Calculated properties

[r2SCAN+rVV10] a single Sb adatom on Cu(100) (remark: this method missed its lab check on barriers): ΔE_hop, easy direction = 0.694 eV, adatom–substrate atom exchange barrier = 1.000 eV
[DFT (PBEsol)] single Co adatom on Ru(0001) with Mn in a quarter of its top layer (remark: not checked against measurements; the added element's arrangement is assumed): ΔE_hop, easy direction = 0.370 eV
[DFT (PBEsol)] single Cu adatom on a 1-ML pseudomorphic Nb overlayer on Mo(110) (remark: not checked against measurements; the added element's arrangement is assumed): ΔE_hop, easy direction = 0.264 eV